According to DFT (PBEsol), TaMo₂N₃ (P-6m2) (uniaxial strain ε = -1% along [0001]) has a volume per atom of 10 A^3/atom.
At the LDA+U level, MgZn₇O₈ (P3m1) shows a calculated bandgap of 1.0 eV.
At the DFT (LDA) level, Ta₂NbN₃ (Ima2) shows a volume per atom of 11 A^3/atom.
At the SevenNet-l3i5 (machine-learned potential) level, SrAl2PbO6 (P4/mmm) shows a Voigt–Reuss–Hill shear modulus of 56.77 GPa, a Hill Young's modulus E_H of 152.4 GPa, a single-crystal elastic constant C11 of 217.3 GPa, a single-crystal elastic constant C12 of 140.0 GPa, a single-crystal elastic constant C13 of 124.3 GPa and a single-crystal elastic constant C33 of 234.4 GPa.